DFT results

compound & case & method & remark & result \\
\hline
amorphous In-Ga-Zn oxide (In:Ga:Zn = 3:1:1) & O atom (neighbours In at 2.11 Å (which has 6 O), In at 2.13 Å (6 O), In at 2.19 Å (6 O), In at 2.37 Å (6 O)), defect-free, quenched sample 3, 1 eV broadening, energy scale calibrated to ZnO's measured peak & LAK with a full core hole on r²SCAN geometries & not checked against measurements; a learned potential made the glass & O K-edge σ$_{abs}$ at peak 1 of 4 1.14 Mb; σ$_{peak}$ (O K-edge, 2nd of 4 peaks) 0.66 Mb; peak absorption cross section σ$_{peak}$ at the oxygen K edge (3rd peak out of 4) 0.63 Mb; σ$_{abs}$ at the 4th of 4 O K-edge maxima 0.39 Mb \\
hydroxylated rutile SnO2(110), with 4.7 terminal OH and 4.7 bridging OH per nm² & butanethiol adsorbed, 1.29 nm² cell, gas at 10 Pa & transition-state theory on optB88-vdW//r²SCAN+rVV10 & not checked against measurements; sensitive to the slab's thickness & log10 of the equilibrium fractional coverage by the intact molecule at 250 °C, ignoring reactions -6.1 \\
hydrogen impurity at the CSL Σ3 (111)[1$\bar{1}$0] symmetric tilt boundary in face-centred cubic rhodium & one solute atom per 0.75 nm² & r2SCAN & only its sign was checked against measurements; the host has moments that may be an artifact & Rice-Wang change in work of separation per solute atom, solute at its most stable site on either fracture surface (negative if embrittling) -0.87 eV; ΔW$_{sep}$ (solute at its lowest-energy fracture-surface site) -0.19 J m-2 \\
bare Mo(110) & reaction [C2H5O]* + Ru(tmm)(CO)3 → [C2H5O]Ru(tmm)(CO)2* + CO (Ru(tmm)(CO)3 = tricarbonyl(trimethylenemethane)ruthenium) at a full inhibitor layer of ethanol (bound by EtOH → C2H5O* + ½ H2; 5.9 per nm²), less one molecule per cell,, 1.54 nm² cell, gas at 10 Pa & transition-state theory on r²SCAN+rVV10 & not checked against measurements; a lower path may exist; from a constrained structure, not a true saddle; the reference layer relaxed to a lower form; the top may be a constrained point on the way into the layer; with estimated vibrations & log10(net TOF / s⁻¹) at 150 °C, without competing reactions -7.7; log10(net TOF / s⁻¹) at 250 °C, without competing reactions -6.7; log10(net TOF / s⁻¹) at 350 °C, without competing reactions -5.9 \\